r²SCAN+rVV10 predicts that the reaction O-H* + Ru(tmm)(CO)3 → O-Ru(CO)3(tmm·H)* (Ru(tmm)(CO)3 = tricarbonyl(trimethylenemethane)ruthenium) on aminated monoclinic HfO2(001), with 3.8 bridging NH2 and 3.8 bridging OH per nm² (1.06 nm² cell) (remark: this method missed its lab check on barriers; a lower path may exist; a lower, reacted state exists; crowded by its periodic images; the slab has a lower form) has an activation barrier from the adsorbed state of 2.56 eV. optB88-vdW//r²SCAN+rVV10 gives the reaction O-H* + Ru(EtCp)2 → O-Ru(EtCp)* + EtCpH (Ru(EtCp)2 = bis(ethylcyclopentadienyl)ruthenium) on Si0.5Ge0.5(100) terminated with OH on the Si atom and H on the Ge atom of every dimer, on alternate sides of the row (slab cell with a surface area of 1.22 nm²) (remark: r2SCAN+rVV10 missed its lab check on barriers; one random arrangement of the alloy) an activation barrier from the adsorbed state of 1.87 eV and a transition-state energy relative to the separated reactants of 0.73 eV. optB88-vdW//r²SCAN+rVV10 predicts that the reaction C2H5S2* → C2H4 + HS* + S* at a full inhibitor layer of 1,2-ethanedithiol (bound by ethanedithiol → C2H5S2* + ½ H2; 3.2 per nm²) on pristine Ru(0001) (slab cell with a surface area of 1.57 nm²) (remark: r2SCAN+rVV10 missed its lab check on layers' densities and losses) has an energy barrier of 0.11 eV. optB88-vdW//r²SCAN+rVV10 predicts that the reaction O-H* + Zr(NMe2)4 → O-Zr(NMe2)3* + HNMe2 (Zr(NMe2)4 = tetrakis(dimethylamido)zirconium) on disordered RuO2 layer on Ru(0001), with 3.8 OH per nm² (a model of ruthenium's native oxide) (1.57 nm² cell) (remark: r2SCAN+rVV10 missed its lab check on barriers; includes a change of the surface's moments; includes a rearrangement of the surface; its electronic state is in doubt; one patch of a glass that a learned potential made) has an activation barrier from the adsorbed state of 0.18 eV. r²SCAN+rVV10 predicts that the reaction Ge-H* + SiCl4 → Ge-SiCl3* + HCl on Ge(100)-2×1:H, with a single H on every dimer atom (slab cell with a surface area of 1.28 nm²) (remark: this method missed its lab check on barriers) has an activation barrier from the adsorbed state of 1.80 eV and a transition-state energy relative to the separated reactants of 1.47 eV. r²SCAN+rVV10 gives the reaction MoF6 → MoF5* + F* at a full inhibitor layer of acetylacetone (enol) (bound by Hacac → C5H7O2* + ½ H2; 3.3 per nm²) on pristine Mo(110) (slab cell with a surface area of 1.54 nm²) (remark: not checked against measurements; the adsorbed precursor is ionized, so this holds only at about one per cell) an activation barrier from the adsorbed state of 1.60 eV. ωB97M-V//r²SCAN+rVV10 gives the reaction Ru(PhEt)(Et-chd·H)* + H2 → RuH(PhEt)(Et-chd·H)* + H* (with that H on an atom that held the fragment) on β-Si3N4(0001) with 6.0 OH and 6.0 NH per nm², carrying the product of O-H* + Ru(PhEt)(Et-chd) → O-Ru(PhEt)(Et-chd·H)* (1.50 nm² cell) (remark: not checked against measurements; a lower path may exist; the slab has a lower form) an activation barrier from the adsorbed state of 0.92 eV and a transition-state energy relative to the separated reactants of 0.83 eV. rev-vdW-DF2//r²SCAN+rVV10 predicts that the reaction Mo(NtBu)2(NMe2)* + H2 → MoH(NtBu)(NHtBu)(NMe2)* (with further changes of bonds) on amorphous TiO2 at a coverage of 4.1 OH/nm² after conversion of one O-H* site to O-Mo(NᵗBu)₂(NMe₂)* by Mo(NᵗBu)₂(NMe₂)₂ with release of HNMe₂ (slab cell with a surface area of 1.46 nm²) (remark: not checked against measurements; one patch of a glass that a learned potential made; other bonds change too; the precursor's own reaction is doubtful) has an activation barrier from the adsorbed state of 0.68 eV, a transition-state energy relative to the separated reactants of 0.57 eV and an energy change from isolated reactants to adsorbed products, surface annealed of -0.79 eV. rev-vdW-DF2//r²SCAN+rVV10 gives the reaction Mo(CO)6 → Mo(CO)5* + CO* at a full inhibitor layer of thiophene (bound by thiophene → C4H3S* + ½ H2; 3.9 per nm²) on TiN(100) (clean surface) (slab cell with a surface area of 1.78 nm²) (remark: not checked against measurements; from a constrained structure, not a true saddle; its electronic state is in doubt; the inhibitors move aside, over an unknown barrier) an activation barrier from the adsorbed state of 2.74 eV. rev-vdW-DF2//r²SCAN+rVV10 predicts that the reaction Mo(CO)3(cht·H)* + H2 → MoH(CO)3(cht·H)* + H* (with that H on an atom that held the fragment) on methylated amorphous SiO2 (a model of SiOCH), with 2.8 Si-CH3 and 1.4 OH per nm², carrying the product of O-H* + Mo(cht)(CO)3 → O-Mo(CO)3(cht·H)* (slab cell with a surface area of 1.45 nm²) (remark: not checked against measurements; a higher saddle may lie on the way; one patch of a glass that a learned potential made; the precursor's own reaction is doubtful; the slab may have a lower form) has an activation barrier from the adsorbed state of 1.01 eV and a transition-state energy relative to the separated reactants of 0.93 eV. r²SCAN+rVV10 predicts that the reaction MoOF3* + H2 → MoHF3(OH)* on AlN(0001) surface (3/4 ML NH2 + 1/4 ML NH3 atop Al) bearing N-MoOF3* formed from N-H* and MoOF4 with release of HF (slab cell with a surface area of 1.00 nm²) (remark: not checked against measurements; the adsorbed and transition states count from slightly different forms of the surface; the polar slab has an unscreened field; the precursor's own reaction is doubtful; the reference surface relaxed to a lower form) has an activation barrier from the adsorbed state of 1.80 eV. optB88-vdW//r²SCAN+rVV10 predicts that the reaction O-H* + Mo(NtBu)2(NMe2)2 → O-Mo(NtBu)(NHtBu)(NMe2)2* (Mo(NtBu)2(NMe2)2 = bis(tert-butylimido)bis(dimethylamido)molybdenum) on wurtzite-type CoO(0001) surface with a bridging OH coverage of 5.7 nm⁻² (model of the native oxide of Co) (slab cell with a surface area of 1.40 nm²) (remark: r2SCAN+rVV10 missed its lab check on barriers; this method nearly closes the oxide's gap) has an activation barrier from the adsorbed state of 0.36 eV and a transition-state energy relative to the separated reactants of -1.45 eV. RPBE//r²SCAN+rVV10 gives the reaction HfCp2Cl2 → Hf(C5H5)2Cl* + Cl* (HfCp2Cl2 = dichlorobis(cyclopentadienyl)hafnium) on bare cubic TaN(100), distorted (1.54 nm² cell) (remark: r2SCAN+rVV10 missed its lab check on barriers; a structure isn't fully relaxed; its electronic state is in doubt; the ideal slab's distortion is peculiar to this cell) an activation barrier from the adsorbed state of 0.37 eV and a transition-state energy relative to the separated reactants of 0.30 eV. HSE06-D3(BJ)//r²SCAN+rVV10 predicts that the reaction Ru(chd)(CO)2* + H2 → Ru(chd)(CO)(H2)* + CO on amorphous MoO3 with 4.1 OH per nm² (a model of molybdenum's native oxide), carrying the product of Ru(chd)(CO)3 → Ru(chd)(CO)2* + CO (slab cell with a surface area of 1.46 nm²) (remark: not checked against measurements; an approximate top, which may be no true saddle; its electronic state is in doubt; one patch of a glass that a learned potential made; the precursor's own reaction is doubtful) has an activation barrier from the adsorbed state of 1.32 eV and a transition-state energy relative to the separated reactants of 1.22 eV. RPBE//r²SCAN+rVV10 predicts that the reaction Ru(dmpd)2 → C14H21Ru* + H* (by C-H scission; Ru(dmpd)2 = bis(2,4-dimethylpentadienyl)ruthenium) on pristine Cu(111) (slab cell with a surface area of 1.48 nm²) (remark: r2SCAN+rVV10 missed its lab check on barriers) has an activation barrier from the adsorbed state of 1.62 eV and a transition-state energy relative to the separated reactants of 2.27 eV. optB88-vdW//r²SCAN+rVV10 gives the reaction Ru(PhEt)(Et-chd) → Ru(PhEt)* + Et-chd (Ru(PhEt)(Et-chd) = (1-ethyl-1,4-cyclohexadiene)(ethylbenzene)ruthenium) on amorphous Al2O3 with 7.2 × 10¹⁴ F atoms/cm² (slab cell with a surface area of 1.11 nm²) (remark: r2SCAN+rVV10 missed its lab check on barriers; a higher saddle may lie on the way; a lower path may exist; crowded by its periodic images; one patch of a glass that a learned potential made; the saddle may be that of another motion; the slab has a lower form) an activation barrier from the adsorbed state of 2.06 eV and a transition-state energy relative to the separated reactants of 0.41 eV. optB88-vdW//r²SCAN+rVV10 gives the reaction Si-H* + Ru(PhEt)(Et-chd) → Si-Ru(PhEt)(Et-chd·H)* (Ru(PhEt)(Et-chd) = (1-ethyl-1,4-cyclohexadiene)(ethylbenzene)ruthenium) on H-passivated 4H-SiC(0001) with one H atom per top-layer Si (slab cell with a surface area of 0.98 nm²) (remark: r2SCAN+rVV10 missed its lab check on barriers; a lower path may exist; crowded by its periodic images; its electronic state is in doubt; on the hexagonally stacked one of this polytype's two terraces; the path was followed in a higher electronic state; the saddle may be that of another motion) an activation barrier from the adsorbed state of 3.07 eV. r²SCAN+rVV10 gives the reaction Ru(tmm)(CO)3 → C7H5O3Ru* + H* (by C-H scission, on the surface's metal atoms; Ru(tmm)(CO)3 = tricarbonyl(trimethylenemethane)ruthenium) on bare W2N(001) (tetragonal, β-Mo2N-type) (slab cell with a surface area of 1.46 nm²) (remark: this method missed its lab check on barriers; the adsorbed molecule has a nearly broken bond; the slab has a lower form) an activation barrier from the adsorbed state of 0.59 eV. HSE06-D3(BJ)//r²SCAN+rVV10 predicts that the reaction Mo(CO)6 → Mo(CO)5* + CO on hydroxylated wurtzite ZnO(0001), with 5.6 bridging OH per nm² (1.08 nm² cell) (remark: r2SCAN+rVV10 missed its lab check on barriers; the polar slab has an unscreened field) has an activation barrier from the adsorbed state of 0.96 eV and a transition-state energy relative to the separated reactants of 0.34 eV. optB88-vdW//r²SCAN+rVV10 predicts that the reaction Ru(EtCp)2 → Ru(EtCp)* + EtCp* (Ru(EtCp)2 = bis(ethylcyclopentadienyl)ruthenium) on TiC(100) (clean surface) (slab cell with a surface area of 1.21 nm²) (remark: r2SCAN+rVV10 missed its lab check on barriers; a structure isn't fully relaxed; crowded by its periodic images) has an activation barrier from the adsorbed state of 2.01 eV and a transition-state energy relative to the separated reactants of 0.95 eV. r²SCAN+rVV10 gives the reaction Si-H* + MoOCl4 → Si-Cl* + MoHOCl3 on Si(100)-(2×1), with one NH2 and one H on each dimer, and every NH2 on the same side of the row (1.18 nm² cell) (remark: this method missed its lab check on barriers; an electron probably moves on adsorption) an activation barrier from the adsorbed state of 0.95 eV. r²SCAN+rVV10 gives the reaction RuCp2 → C10H9Ru* + H* (by C-H scission, with the H going to the surface's O; RuCp2 = bis(cyclopentadienyl)ruthenium) on tungsten (110) surface with an ordered (2×1) oxygen adlayer in three-fold hollows at half-monolayer coverage (slab cell with a surface area of 1.13 nm²) (remark: this method missed its lab check on barriers) an activation barrier from the adsorbed state of 0.62 eV and a transition-state energy relative to the separated reactants of -0.18 eV. rev-vdW-DF2//r²SCAN+rVV10 gives the reaction C2H3O2* + H2 → AcOH + H* at a full inhibitor layer of acetic acid (bound by AcOH → C2H3O2* + ½ H2; 7.2 per nm²) on pristine Pt(111) (slab cell with a surface area of 1.67 nm²) (remark: r2SCAN+rVV10 missed its lab check on layers' densities and losses; a bond of the adsorbed molecule is much longer than in the gas) an activation barrier from the adsorbed state of 0.18 eV. HSE06-D3(BJ)//r²SCAN+rVV10 predicts that the reaction MoO2(acac)2 → MoO2(acac)* + acac* (MoO2(acac)2 = bis(acetylacetonato)dioxomolybdenum) on model native oxide of W: a-WO3, 4.1 OH nm⁻² (slab cell with a surface area of 1.46 nm²) (remark: r2SCAN+rVV10 missed its lab check on barriers; a higher saddle may lie on the way; an approximate top, which may be no true saddle; one patch of a glass that a learned potential made) has an activation barrier from the adsorbed state of 0.75 eV and a transition-state energy relative to the separated reactants of -0.74 eV.